formula, symmetry, system, method, remark, result
"dissociative (e,2e) reaction of gas-phase ClNO leading to neutral NCl and the O⁺ ion", -, -, CCSD(T)//ωB97X-D3(BJ), not checked against measurements, thermodynamic threshold energy at 0 K 18.77 eV
NO/RuAl(100) (Al-terminated), -, -, optB88-vdW//rev-vdW-DF2, the same calculation in rev-vdW-DF2 missed its lab check, "adsorption energy E_ads (negative = bound) -3.39 eV; formation energy (gas-phase references: NH3, H2O, H2) 0.71 eV"
wurtzite Al0.67Sc0.33N containing 12.5 at.% lanthanum relative to total cations, -, "stress-free, one quasi-random Al26Sc16La6N48 cell", r2SCAN+rVV10, -, "mean Born effective charge of Al, ⊥ c 2.68 e; mean Z*_zz of Al (z ∥ c) 2.72 e; mean Born effective charge of Sc, ⊥ c 3.08 e; mean Z*_zz of Sc (z ∥ c) 3.37 e; mean Born effective charge of La, ⊥ c 3.79 e; mean Z*_zz of La (z ∥ c) 3.88 e"
aqueous [RuOF5]⁻ ion, -, "octahedral, singlet", ωB97M-V/SMD//B3LYP-D4 with no outer waters, "a closed shell was kept, though an open one is lower", HOMO energy level (E_HOMO) -11.279 eV; lowest unoccupied MO energy (orbital may be spatially diffuse) -3.156 eV; solvation free energy (continuum model) -219.7 kJ/mol; dipole moment about the center of mass 4.79 D
bare W(110), -, "reaction [C2H3O2]* + Mo(CO)6 → [C2H3O2]Mo(CO)5* + CO at a full inhibitor layer of acetic acid (bound by AcOH → C2H3O2* + ½ H2; 7.4 per nm²), less one molecule per cell,, 1.48 nm² cell", r2SCAN+rVV10, -, Mo–O distance between the reacting atoms in the transition state 2.71 Å; Mo–C distance between the reacting atoms in the transition state 2.80 Å
titanium(III) nitride (TiN), Fm-3m, "unsupported nanowire of diameter 0.83 nm with its axis along [100], made, 24 atoms per repeat, as Ti12N12", RPBE on rescaled r2SCAN geometries, not checked against measurements, energy per atom relative to the bulk crystal at 0 K 0.397 eV atom⁻¹; excess energy normalized by the nominal surface area at 0 K 1.36 J/m²
rutile tin(IV) oxide, P42/mnm, lanthanum substitutional on tin (La(Sn)), DFT-HSE06, -, "nearest-neighbor La-O distance (charge state +1) 2.19 Å; off-center distance of the La dopant, charge state +1 0.57 Å; nearest-neighbor La-O distance (charge state 0) 2.25 Å; off-center distance of the La dopant, charge state 0 0.34 Å; nearest-neighbor La-O distance (charge state -1) 2.27 Å; off-center distance of the La dopant, charge state -1 0.25 Å"
N2_i molecule in a-In-Ga-Zn-O at an In:Ga:Zn atomic ratio of 1:2:1, -, "at a site beside a void where it rests at charge 0 as an N2 molecule, with N bonded to no metal, and N bonded to Zn at 2.46 Å, Fermi level at the conduction band minimum, against N2 gas", DD-PBE0, a learned potential made the glass; not checked against measurements; without dispersion; one site in one model, formation energy of the defect in the 0 charge state 0.82 eV
Ge(111) with one Cl bonded to every outermost Ge atom, -, "etch step (*Ge)3GeCl + Cl2(g) → (*Ge)2GeCl2 + *GeCl (Cl2 breaking the Ge-Ge back bond), 1.25 nm² cell", r2SCAN+rVV10, "a ligand bridges two atoms, which the equation doesn't show; other bonds change too", ZPE correction to the reaction energy (separated reactants → product) 0.03 eV
gas-phase ion-pair formation e⁻ + Hf(tBu)Cl3 → Hf(tBu)Cl2⁺ (rearranged) + Cl⁻ + e⁻, -, -, ωB97M-V//ωB97X-D3(BJ), not checked against measurements, thermodynamic threshold energy at 0 K 8.33 eV
the gas-phase dissociative ionization e⁻ + Al(SiCl3)Cl2 → Al(SiCl3)Cl + Cl⁺ + 2 e⁻, -, -, PBE0-D3(BJ)//ωB97X-D3(BJ), not checked against measurements, thermodynamic threshold energy at 0 K 17.77 eV
c-diindium trioxide, -, "nitrogen at an interstitial site (N(i)), charge +1, spin 1, about C1 symmetry, nucleus: In with 5 O at 2.08 to 2.20 Å and 1 N at 2.25 Å, 2.25 Å from the atom with the most spin", DD-PBE0 on HSE06 geometries, -, NQCC of ¹¹⁵In 163 MHz; atomic spin population (Voronoi partitioning) 0.024 electrons
H adatom overlayer on Si-terminated TiSi2(111) (C54 phase), -, 1.36 nm² cell, rev-vdW-DF2, the surface itself rearranges; lies above a mixture of thinner and denser layers in rev-vdW-DF2, "WF at 6.6 per nm² 4.66 eV; mean net charge per adsorbate from Bader analysis, coverage 6.6 per nm² -0.62 e; WF at 8.8 per nm² 4.54 eV; mean net charge per adsorbate from Bader analysis, coverage 8.8 per nm² -0.61 e; WF at 11.0 per nm² 4.42 eV; mean net charge per adsorbate from Bader analysis, coverage 11.0 per nm² -0.60 e"
the reaction Ir(EtCp)(cod)* → Ir(cyclo[CCH2CH2CHCHCH2CH2CH])(EtCp)* + H* on Ir(211), -, "cod: 1,5-cyclooctadiene", rev-vdW-DF2, this method puts whole depositions too far uphill, reaction energy with each species adsorbed separately -1.52 eV
gadolinium- and titanium-doped Pca2_1 ZrO2 with the two dopants on 6.25% and 3.12% of the cation sites respectively and 1.56% of the O sites vacant for charge compensation, -, "stress-free, one quasi-random Zr29Gd2TiO63 cell, single domain, axis 1 the long one and 3 along the polarization as counted from fluorite", DFT-r2SCAN, not checked against measurements, e33 -1.83 C/m2; e31 -2.89 C/m2; e32 -2.35 C/m2; e15 -0.35 C/m2; e24 0.72 C/m2
amorphous In-Ga-Zn oxide (In:Ga:Zn = 1:1:2), -, "Zn atom (bonded to 3 O; to 4 O without the defect; 3.23 Å from the defect) at an O vacancy (charge 0; the missing O was bonded to 1 In, 1 Ga and 2 Zn; nearest metals Zn at 1.6 Å, In at 1.9 Å, Zn at 2.3 Å, Ga at 2.5 Å and Zn at 3.2 Å)", DFT-r2SCAN, such values missed their lab check; a learned potential made the glass; it may ionize in a larger cell; includes a lasting rearrangement of the glass, electric quadrupole interaction constant C_Q(⁶⁷Zn) 51.3 MHz; η (EFG) 0.46